EV93 predicts that tellurium on the antimony site (Te(Sb)) (site 1 of 3) in GaAl2Sb3 in Cc, No. 9 (x_Te = 16.7%) has a theoretical largest energy gap near the Fermi level of 0.941 eV and a theoretical energy separation between the highest filled and lowest empty states of 0.000 eV.
MACE-MPA-0 (machine-learned potential) gives selenium on the oxygen site (Se(O)) (site 1 of 3) in NaPb2O6I in P21/c, No. 14 (1 out of 24) a ΔE_sub of 2.8 eV.
HSE06 gives Nb2Pd in Fmmm, No. 69 a theoretical bandgap energy of 0.0 eV.
r2SCAN+D3(BJ) gives a neutral Mg interstitial in MgCd2SnO4 in Amm2 (32-atom cell) (remark: doubtful) a total magnetic moment per cell of 0.224 μB and a highest spin magnetic moment among all atomic sites of 0.017 μB.
HISS gives ScTi7In2C4P2 in P3m1, No. 156 (pair in the middle configuration) a mean density of states in a window of roughly ±0.4 eV centred on EF of 0.343 states/eV per atom.
r2SCAN gives GdS2(0 0 1) in P21/c, No. 14 (15.5 Å thick film) a magnetic moment per atom of 2.3 μB per atom.
rev-vdW-DF2 predicts that the (100) surface of Sc2Ga3AlN6 in C2/m (13.6 Å film) has an ionization energy of 4.5 eV.
HISS gives the (010) surface of Cs2SrZn2S4 in C2/m (8.1 Å film) an ionization energy of 5.0 eV.